DFT results

MoW$_3$Se$_8$, 2D slab by WC (remark: doubtful: it includes the strain energy of another functional's geometry) => energy of mixing from MoSe2 and WSe2 as such sheets -0.928 meV/atom